Relaxed structures from a DFT study of Cd on Zn's site at the Zn core of the 30° Shockley partial in ZnTe (F-43m)

They can include metastable forms and reference structures, such as a clean host or a free molecule. Learned potentials proposed many of the starting structures, and made any amorphous part.

The defect in the dipole's cell (CdTe288Zn287), relaxed in r2SCAN:
576
Lattice="23.1802 -21.2111 1.0321 21.8721 21.2111 -1.1864 0 0 17.2967" pbc="T T T"
Te 11.875 10.1 -0.561
Zn 14.382 10.973 -0.451
Zn 29.387 11.076 -0.531
Te 29.389 13.696 -0.495
Te 16.928 6.579 -0.387
Zn 26.926 7.527 -0.41
Te 19.408 10.12 -0.381
Te 26.907 10.159 -0.432
Zn 21.904 11.013 -0.377
Te 14.411 13.644 -0.445
Te 21.918 13.661 -0.356
Zn 16.923 14.522 -0.369
Zn 24.417 14.563 -0.387
Zn 24.516 3.976 -0.26
Te 24.453 6.616 -0.347
Zn 19.421 7.466 -0.348
Te 24.457 17.205 -0.315
Zn 19.502 18.084 -0.27
Te 22.05 3.075 -0.236
Te 27.212 -0.465 -0.056
Zn 22.23 0.434 -0.065
Zn 29.635 0.495 -0.072
Zn 14.734 0.337 0.002
Te 24.933 -3.986 0.125
Zn 19.899 -3.1 0.11
Te 17.427 -3.986 0.171
Zn 27.424 -3.118 0.156
Te 15.008 -7.515 0.349
Te 30.056 -7.505 0.293
Te 32.588 -3.921 0.291
Zn 32.565 -6.62 0.38
Zn 12.473 -3.082 0.352
Zn 10.015 -6.628 0.585
Te 10 -4.025 0.639
Zn 35.149 -3.192 0.644
Te 40.161 -4.028 0.737
Zn 5.089 -3.092 0.806
Te 35.523 -0.528 0.912
Te 42.826 -0.468 0.895
Te 5.178 -0.446 0.927
Zn 40.369 0.445 0.948
Zn 2.734 0.453 1.025
Te 40.551 3.089 1.17
Zn 5.517 3.965 1.277
Zn 35.71 4.127 1.324
Te 35.69 6.733 1.398
Cd 33.179 0.697 1.539
Zn 8.106 7.452 1.486
Te 10.688 2.966 1.567
Te 33.18 3.423 1.6
Zn 30.65 7.597 1.609
Te 30.648 10.212 1.617
Zn 13.171 3.889 1.723
Te 13.151 6.563 1.677
Te 28.193 6.648 1.747
Te 15.647 10.109 1.723
Zn 25.652 11.04 1.737
Zn 28.152 14.584 1.683
Zn 28.225 4.018 1.826
Te 20.699 6.601 1.823
Zn 15.651 7.444 1.761
Zn 23.184 7.494 1.812
Te 23.163 10.138 1.783
Zn 18.149 10.992 1.777
Te 18.171 13.649 1.794
Te 25.658 13.677 1.764
Zn 20.676 14.541 1.812
Te 18.286 3.065 1.883
Te 25.783 3.082 1.912
Zn 20.764 3.953 1.908
Te 20.726 17.192 1.883
Zn 23.235 18.101 1.86
Zn 11.17 0.294 1.981
Te 23.5 -0.458 2.114
Te 30.825 -0.515 2.144
Zn 18.499 0.424 2.103
Zn 25.958 0.445 2.095
Te 16.052 -0.477 2.171
Te 26.153 -18.109 2.28
Zn 21.188 -17.217 2.304
Te 21.173 -3.982 2.281
Te 28.707 -4.008 2.346
Zn 16.167 -3.11 2.338
Zn 23.654 -3.104 2.271
Te 21.251 -14.572 2.385
Te 28.753 -14.585 2.405
Zn 23.759 -13.691 2.371
Te 23.772 -11.04 2.397
Zn 26.277 -10.174 2.419
Zn 18.789 -10.137 2.43
Te 18.753 -7.502 2.41
Te 26.259 -7.519 2.386
Zn 28.762 -6.671 2.44
Zn 21.241 -6.625 2.365
Zn 31.212 -3.169 2.399
Zn 16.322 -13.633 2.47
Te 31.299 -11.081 2.511
Te 16.295 -11.012 2.508
Zn 13.756 -6.646 2.527
Te 13.716 -4.032 2.481
Zn 33.806 -10.21 2.615
Te 33.821 -7.524 2.565
Zn 11.279 -10.139 2.674
Te 11.266 -7.525 2.719
Zn 36.343 -6.7 2.75
Te 36.399 -4.028 2.823
Zn 8.806 -3.103 2.844
Te 6.303 -4 2.943
Zn 38.933 -3.144 2.909
Te 8.859 -0.48 3.083
Te 39.126 -0.48 3.108
Zn 44.074 0.448 3.073
Zn 6.438 0.475 3.082
Zn 36.706 0.493 3.125
Te 1.478 -0.456 3.173
Zn 39.357 4.011 3.347
Te 6.776 3.103 3.443
Te 36.85 3.118 3.454
Zn 9.366 3.909 3.641
Zn 34.427 7.589 3.584
Te 9.352 6.58 3.674
Zn 31.872 4.165 3.798
Te 31.915 6.763 3.767
Zn 11.872 7.425 3.82
Te 11.879 10.11 3.767
Zn 29.388 11.077 3.795
Te 29.388 13.697 3.831
Te 14.508 3.043 3.941
Te 16.932 6.587 3.941
Zn 26.926 7.527 3.913
Te 19.41 10.123 3.943
Te 26.907 10.16 3.892
Zn 14.387 10.975 3.879
Zn 21.906 11.015 3.947
Te 14.416 13.644 3.887
Zn 24.418 14.564 3.936
Te 29.489 3.119 3.996
Zn 16.994 3.932 4.027
Te 24.453 6.616 3.976
Zn 19.425 7.471 3.978
Te 21.919 13.662 3.968
Zn 16.927 14.521 3.959
Te 24.457 17.205 4.006
Te 22.049 3.075 4.086
Zn 24.515 3.976 4.063
Zn 19.505 18.083 4.058
Te 12.355 -0.503 4.309
Te 19.776 -0.46 4.277
Te 27.21 -0.462 4.292
Zn 14.788 0.417 4.322
Zn 22.235 0.435 4.261
Zn 29.633 0.499 4.288
Zn 24.926 -17.222 4.45
Zn 19.905 -3.102 4.436
Te 22.404 -18.115 4.458
Te 24.997 -14.57 4.53
Te 22.499 -7.508 4.532
Zn 24.994 -6.638 4.538
Te 17.437 -3.994 4.5
Te 24.932 -3.985 4.451
Zn 27.422 -3.115 4.482
Te 17.523 -14.564 4.618
Zn 20.025 -13.677 4.557
Zn 27.519 -13.706 4.57
Te 20.026 -11.034 4.587
Te 27.537 -11.044 4.588
Zn 22.524 -10.155 4.559
Te 30.055 -7.517 4.619
Zn 17.494 -6.626 4.577
Te 32.574 -3.932 4.608
Zn 12.455 -3.11 4.634
Zn 30.055 -10.196 4.668
Zn 15.04 -10.144 4.685
Te 15.013 -7.523 4.68
Zn 32.561 -6.629 4.704
Te 12.538 -11.007 4.819
Zn 10.019 -6.644 4.905
Te 10.002 -4.034 4.977
Zn 35.115 -3.152 4.967
Te 40.165 -4.03 5.067
Zn 5.09 -3.094 5.124
Te 35.354 -0.455 5.245
Te 42.828 -0.47 5.228
Te 5.185 -0.447 5.235
Zn 40.376 0.448 5.286
Zn 2.74 0.454 5.342
Zn 10.044 0.295 5.406
Te 40.552 3.092 5.496
Zn 5.533 3.961 5.617
Zn 35.693 4.096 5.645
Te 35.676 6.705 5.721
Te 10.586 2.958 5.809
Zn 8.116 7.435 5.846
Zn 33.165 0.733 5.859
Te 33.181 3.291 5.919
Zn 30.645 7.606 5.943
Te 30.647 10.218 5.946
Te 13.126 6.511 6.003
Te 15.64 10.091 6.049
Zn 28.143 14.578 6.01
Zn 13.134 3.807 6.056
Zn 28.223 4.02 6.148
Te 20.702 6.601 6.148
Te 28.19 6.651 6.073
Zn 15.625 7.419 6.088
Zn 23.186 7.493 6.136
Te 23.162 10.136 6.107
Zn 18.142 10.982 6.102
Zn 25.65 11.036 6.062
Te 18.171 13.642 6.12
Te 25.652 13.671 6.087
Zn 20.676 14.538 6.137
Te 18.294 3.065 6.212
Te 25.78 3.084 6.237
Zn 20.77 3.954 6.235
Te 20.73 17.189 6.209
Zn 23.241 18.1 6.185
Te 23.494 -0.459 6.446
Zn 18.504 0.422 6.42
Zn 25.949 0.446 6.432
Te 16.057 -0.47 6.487
Te 30.971 -0.445 6.453
Te 26.163 -18.109 6.604
Zn 21.187 -17.214 6.63
Te 21.173 -3.984 6.61
Zn 16.155 -3.108 6.649
Zn 23.654 -3.104 6.598
Te 21.252 -14.57 6.71
Te 28.759 -14.589 6.737
Zn 23.76 -13.686 6.695
Te 23.775 -11.034 6.72
Zn 26.281 -10.164 6.742
Te 18.751 -7.507 6.738
Te 26.269 -7.505 6.709
Zn 21.239 -6.627 6.691
Te 28.731 -3.976 6.668
Zn 31.238 -3.127 6.719
Zn 16.309 -13.65 6.795
Te 31.303 -11.091 6.847
Te 16.29 -11.025 6.834
Zn 18.784 -10.143 6.756
Zn 13.753 -6.629 6.843
Zn 28.773 -6.646 6.76
Te 13.701 -4.015 6.798
Zn 33.805 -10.205 6.942
Te 33.82 -7.52 6.89
Zn 11.279 -10.134 7
Te 11.266 -7.519 7.048
Zn 36.339 -6.682 7.069
Te 36.388 -4.005 7.134
Zn 8.766 -3.066 7.148
Zn 38.927 -3.138 7.228
Te 6.285 -4.011 7.268
Te 39.085 -0.472 7.418
Zn 6.478 0.387 7.403
Zn 44.084 0.447 7.399
Zn 36.658 0.502 7.438
Te 1.489 -0.456 7.496
Te 8.871 -0.514 7.542
Zn 39.355 4.011 7.673
Te 6.762 3.05 7.78
Te 36.847 3.122 7.781
Zn 34.427 7.581 7.906
Zn 9.353 3.778 7.986
Te 9.362 6.5 8.015
Zn 31.884 4.132 8.103
Te 31.923 6.734 8.079
Zn 11.861 7.414 8.138
Te 11.875 10.101 8.087
Zn 29.385 11.079 8.123
Zn 26.924 7.527 8.239
Te 26.906 10.16 8.217
Zn 14.382 10.977 8.197
Te 14.411 13.649 8.203
Te 29.388 13.697 8.156
Te 14.492 3.003 8.268
Te 29.489 3.122 8.317
Zn 16.967 3.918 8.342
Te 16.928 6.577 8.262
Te 24.451 6.617 8.303
Zn 19.421 7.466 8.3
Te 19.409 10.119 8.267
Zn 21.905 11.012 8.271
Te 21.92 13.66 8.292
Zn 16.924 14.524 8.279
Zn 24.418 14.563 8.261
Te 24.459 17.204 8.333
Te 22.05 3.075 8.413
Zn 24.515 3.977 8.389
Zn 19.502 18.085 8.378
Te 12.338 -0.555 8.504
Te 19.767 -0.459 8.606
Te 27.243 -0.458 8.604
Zn 22.227 0.434 8.59
Zn 29.671 0.504 8.588
Zn 14.734 0.337 8.651
Te 22.406 -18.115 8.781
Zn 24.927 -17.221 8.769
Te 17.427 -3.988 8.82
Te 24.94 -3.982 8.775
Zn 19.898 -3.101 8.761
Zn 27.431 -3.112 8.806
Te 17.521 -14.565 8.943
Te 24.996 -14.568 8.853
Zn 20.024 -13.676 8.881
Zn 27.514 -13.698 8.891
Te 20.027 -11.035 8.911
Te 27.537 -11.036 8.91
Zn 22.526 -10.154 8.883
Te 22.504 -7.507 8.856
Te 30.055 -7.502 8.94
Zn 17.489 -6.622 8.901
Zn 24.999 -6.635 8.861
Te 32.579 -3.923 8.932
Zn 30.052 -10.178 8.986
Zn 15.037 -10.142 9.006
Te 15.007 -7.518 8.998
Zn 32.563 -6.621 9.027
Zn 12.472 -3.082 9
Te 12.538 -11.013 9.14
Zn 10.015 -6.628 9.235
Te 9.999 -4.025 9.288
Zn 35.118 -3.147 9.294
Te 40.161 -4.026 9.385
Zn 5.09 -3.091 9.454
Te 42.815 -0.467 9.543
Te 35.357 -0.455 9.58
Te 5.181 -0.445 9.575
Zn 40.357 0.447 9.596
Zn 2.738 0.454 9.673
Te 40.551 3.09 9.819
Zn 5.519 3.966 9.925
Zn 35.69 4.098 9.972
Te 35.676 6.707 10.047
Zn 8.108 7.454 10.135
Zn 33.169 0.731 10.19
Te 10.689 2.966 10.215
Te 33.18 3.289 10.245
Te 13.152 6.564 10.325
Zn 30.652 7.588 10.257
Te 30.649 10.204 10.265
Zn 28.15 14.587 10.332
Zn 13.171 3.889 10.371
Te 28.192 6.648 10.396
Zn 15.651 7.444 10.409
Te 15.648 10.109 10.369
Te 23.162 10.139 10.432
Zn 18.149 10.992 10.424
Zn 25.65 11.041 10.386
Te 18.173 13.649 10.441
Te 25.657 13.678 10.413
Te 18.285 3.065 10.532
Zn 28.226 4.019 10.474
Te 20.698 6.602 10.472
Zn 23.182 7.495 10.461
Zn 20.678 14.541 10.459
Te 20.728 17.191 10.529
Zn 23.237 18.101 10.507
Zn 11.17 0.295 10.629
Te 25.784 3.083 10.56
Zn 20.762 3.954 10.557
Zn 25.969 0.445 10.744
Te 16.05 -0.478 10.82
Te 23.508 -0.457 10.764
Te 30.972 -0.444 10.778
Zn 18.495 0.424 10.752
Te 26.155 -18.108 10.928
Te 21.176 -3.982 10.93
Zn 23.657 -3.103 10.92
Zn 21.188 -17.214 10.952
Te 21.251 -14.57 11.034
Zn 23.761 -13.686 11.02
Te 23.776 -11.034 11.045
Te 26.271 -7.505 11.034
Zn 21.24 -6.626 11.014
Te 28.734 -3.976 10.995
Zn 16.166 -3.111 10.986
Zn 31.241 -3.125 11.044
Te 28.754 -14.583 11.054
Zn 16.308 -13.647 11.119
Zn 26.282 -10.164 11.068
Zn 18.784 -10.142 11.078
Te 18.752 -7.506 11.059
Zn 28.775 -6.646 11.089
Te 13.715 -4.033 11.13
Te 31.301 -11.078 11.159
Te 16.289 -11.023 11.156
Te 33.821 -7.519 11.212
Zn 13.755 -6.648 11.176
Zn 33.807 -10.206 11.264
Zn 11.278 -10.143 11.322
Te 11.266 -7.528 11.367
Zn 36.341 -6.682 11.391
Te 36.392 -4.006 11.457
Zn 8.806 -3.102 11.493
Te 6.302 -3.998 11.592
Zn 38.93 -3.137 11.551
Te 8.86 -0.479 11.731
Te 39.09 -0.472 11.742
Zn 44.078 0.449 11.714
Zn 6.439 0.475 11.731
Te 1.48 -0.455 11.818
Zn 36.663 0.503 11.765
Zn 39.355 4.014 11.995
Te 6.777 3.103 12.091
Te 36.847 3.123 12.107
Zn 34.427 7.582 12.232
Zn 9.367 3.91 12.29
Te 9.352 6.581 12.321
Zn 31.885 4.132 12.428
Te 31.923 6.734 12.402
Te 11.88 10.111 12.415
Zn 29.386 11.079 12.438
Zn 11.872 7.427 12.469
Te 26.906 10.16 12.54
Zn 14.387 10.977 12.522
Te 14.416 13.646 12.524
Te 29.388 13.698 12.478
Te 14.508 3.043 12.589
Te 29.49 3.121 12.644
Te 16.932 6.588 12.59
Te 24.451 6.617 12.624
Zn 19.424 7.472 12.627
Zn 26.924 7.527 12.561
Te 19.409 10.124 12.592
Zn 21.905 11.015 12.596
Te 21.919 13.663 12.616
Zn 16.927 14.523 12.603
Zn 24.418 14.565 12.585
Te 22.048 3.076 12.734
Zn 16.993 3.932 12.675
Zn 24.514 3.978 12.71
Te 24.456 17.206 12.654
Zn 19.506 18.084 12.701
Te 19.775 -0.461 12.924
Te 27.244 -0.457 12.928
Zn 22.233 0.435 12.904
Zn 29.674 0.504 12.915
Te 12.354 -0.503 12.958
Zn 14.787 0.417 12.971
Te 22.405 -18.114 13.104
Zn 24.927 -17.22 13.097
Te 17.436 -3.995 13.148
Te 24.941 -3.98 13.099
Zn 19.905 -3.102 13.083
Zn 27.433 -3.11 13.131
Te 24.999 -14.568 13.178
Zn 20.023 -13.675 13.204
Zn 27.52 -13.703 13.218
Te 20.026 -11.033 13.235
Te 27.539 -11.04 13.236
Zn 22.525 -10.153 13.206
Te 22.503 -7.505 13.18
Zn 17.493 -6.628 13.225
Zn 24.999 -6.633 13.185
Te 17.521 -14.562 13.267
Zn 30.057 -10.191 13.315
Zn 15.038 -10.148 13.332
Te 15.013 -7.526 13.327
Te 30.058 -7.51 13.267
Te 32.581 -3.924 13.258
Zn 12.455 -3.11 13.282
Zn 32.564 -6.623 13.351
Te 12.537 -11.013 13.466
Zn 10.019 -6.645 13.552
Te 10.001 -4.035 13.626
Zn 35.12 -3.148 13.617
Te 40.166 -4.028 13.706
Zn 5.089 -3.093 13.773
Te 35.361 -0.454 13.905
Te 42.83 -0.469 13.864
Te 5.185 -0.447 13.883
Zn 40.38 0.45 13.908
Zn 2.74 0.455 13.989
Zn 10.044 0.295 14.054
Te 40.553 3.093 14.141
Zn 5.533 3.961 14.265
Zn 35.692 4.1 14.298
Te 35.676 6.708 14.372
Zn 33.173 0.734 14.514
Te 10.586 2.958 14.458
Zn 8.116 7.435 14.493
Te 33.18 3.292 14.574
Zn 30.645 7.604 14.571
Te 30.647 10.217 14.585
Zn 13.134 3.807 14.705
Te 13.126 6.511 14.651
Te 28.191 6.649 14.718
Zn 15.625 7.42 14.736
Te 15.639 10.092 14.695
Zn 25.65 11.036 14.71
Te 25.651 13.671 14.736
Zn 28.142 14.578 14.657
Zn 28.224 4.019 14.8
Te 20.702 6.602 14.796
Zn 23.185 7.494 14.785
Te 23.161 10.136 14.756
Zn 18.141 10.984 14.75
Te 18.169 13.644 14.767
Zn 20.675 14.539 14.784
Zn 23.239 18.1 14.833
Te 18.293 3.066 14.86
Te 25.781 3.084 14.882
Zn 20.77 3.955 14.882
Te 20.728 17.191 14.855
Te 16.057 -0.47 15.135
Te 23.496 -0.459 15.084
Te 30.977 -0.444 15.109
Zn 18.504 0.423 15.067
Zn 25.951 0.446 15.059
Zn 23.654 -3.104 15.243
Te 26.162 -18.109 15.252
Zn 21.188 -17.213 15.275
Zn 23.761 -13.685 15.342
Zn 21.239 -6.627 15.338
Te 21.174 -3.983 15.256
Te 28.737 -3.975 15.319
Zn 16.155 -3.108 15.296
Te 21.252 -14.569 15.356
Te 28.759 -14.588 15.385
Zn 16.31 -13.648 15.445
Te 23.776 -11.033 15.368
Zn 26.282 -10.163 15.39
Zn 18.785 -10.142 15.404
Te 18.752 -7.506 15.386
Te 26.271 -7.504 15.357
Zn 28.776 -6.645 15.41
Te 13.701 -4.015 15.446
Zn 31.246 -3.127 15.373
Te 31.303 -11.09 15.494
Te 16.29 -11.024 15.483
Te 33.82 -7.519 15.538
Zn 13.753 -6.629 15.489
Zn 33.804 -10.205 15.59
Zn 11.279 -10.134 15.646
Te 11.266 -7.519 15.695
Zn 36.344 -6.695 15.711
Te 36.402 -4.023 15.769
Zn 8.765 -3.066 15.797
Te 6.284 -4.011 15.916
Zn 38.935 -3.139 15.872
Zn 44.082 0.447 16.041
Te 1.488 -0.455 16.142
Te 39.127 -0.474 16.051
Zn 6.476 0.386 16.052
Zn 36.708 0.502 16.062
Te 8.87 -0.514 16.191
Zn 39.356 4.012 16.32
Te 6.761 3.05 16.428
Te 36.85 3.123 16.43
Zn 9.352 3.777 16.634
Zn 34.427 7.588 16.555
Zn 31.873 4.161 16.741
Te 9.361 6.499 16.663
Te 31.915 6.76 16.716
Zn 11.86 7.413 16.786
Te 14.493 3.004 16.917
Te 29.489 3.119 16.967
Zn 16.967 3.919 16.99
Te 12.338 -0.554 17.152
Te 19.769 -0.458 17.251
Te 22.405 -18.115 17.427
Zn 24.926 -17.222 17.417
Te 24.995 -14.569 17.5
Zn 20.026 -13.676 17.528
Zn 27.514 -13.7 17.539
Zn 22.526 -10.156 17.53
Te 22.501 -7.508 17.504
Zn 17.49 -6.62 17.548
Zn 24.996 -6.639 17.508
Te 17.525 -14.563 17.591
Te 20.027 -11.035 17.559
Te 27.536 -11.038 17.558
Zn 30.052 -10.18 17.633
Zn 15.038 -10.138 17.654
Te 12.539 -11.006 17.788
